DFT results

When Hf3Zr6N [Cmc21] is calculated with DFT (r2SCAN), the elastic stiffness C11 is 193 GPa, the elastic stiffness C12 is 74.2 GPa, the elastic stiffness C13 is 66.1 GPa, the elastic stiffness C22 is 193 GPa, the elastic stiffness C23 is 66.9 GPa and the elastic stiffness C33 is 197 GPa. We ran DFT (r2SCAN) on Mg4RuGa5 [I4mm] and found that its product of resistivity and electron mean free path along the least favourable axis is 35.6 ×10⁻¹⁶ Ω m². We ran DFT (r2SCAN) on Ni4Cu3Si [I4/mmm] and found that its EFG tensor eigenvalue Vzz for Ni is -3.26 ×10²¹ V/m², its η of the EFG at Ni is 0.04, its magnitude of e²qQ/h at the Ni site is 12.8 MHz, its highest nuclear quadrupole resonance frequency of nickel is 6.38 MHz, its EFG tensor eigenvalue Vzz for Si is -0.75 ×10²¹ V/m² and its η of the EFG at Si is 0.00. We ran DFT (r2SCAN) on Ta12Sn3Bi [Pmmm] and found that its nearest-neighbour Ta–Ta distance is 2.63 Å, its nearest-neighbour Ta–Sn distance is 2.94 Å and its nearest-neighbour Ta–Bi distance is 2.97 Å. We ran DFT (r2SCAN) on Sr2CaGa4 [Immm] and found that its modulus of elasticity in shear is 22.5 GPa, its Young's modulus is 56.1 GPa, its Poisson's ratio ν is 0.25, its crystallographic density Dx is 4.24 g/cc, its K is 36.4 GPa and its universal anisotropic index is 0.48. We ran DFT (r2SCAN) on Ag6ZnGa2 [C2/m] and found that its magnitude of e²qQ/h at the Ga site is 6.96 MHz and its highest nuclear quadrupole resonance frequency of gallium is 3.50 MHz. We ran r2SCAN with spin–orbit coupling on C19H20Ru [P-1] and found that its valence-band spin-splitting energy is 0.00 meV, its linear-in-k valence-band spin-splitting parameter is 0.00 eV Å, its spin-orbit-induced spin splitting in the conduction band is 0.00 meV and its spin-splitting coefficient αCB is 0.00 eV Å. We ran DFT (r2SCAN) on magnesium phosphate hydroxide (Mg2(PO4)(OH)) [Pnma] and found that its elastic stiffness C11 is 187 GPa, its elastic stiffness C12 is 74.7 GPa, its elastic stiffness C13 is 75.0 GPa, its elastic stiffness C22 is 206 GPa, its elastic stiffness C23 is 77.8 GPa and its elastic stiffness C33 is 175 GPa. When ScAuAl2 [Cmcm] is calculated with DFT (r2SCAN), the imaginary part of the interband dielectric function at 0.5 eV is 22, the imaginary part of the interband dielectric function at 0.75 eV is 21, the imaginary part of the interband dielectric function at 1 eV is 27, the imaginary part of the interband dielectric function at 1.25 eV is 34, the imaginary part of the interband dielectric function at 1.5 eV is 30 and the imaginary part of the interband dielectric function at 2 eV is 26. When Rb3UF7 [Cm] is calculated with r2SCAN+U, the U local moment is 1.68 Bohr magnetons. When K3Mo(PO4)2 [P-3m1] is calculated with r2SCAN+U shifted to the HSE06 gap, the ordinary refractive index at 589 nm is 1.75 and the refractive index along the c axis at 589 nm is 1.74. When Ag6AuIn [P4/mmm] is calculated with DFT (r2SCAN), the imaginary part of the interband dielectric function at 3 eV is 2.2 and the imaginary part of the interband dielectric function at 5 eV is 3.6.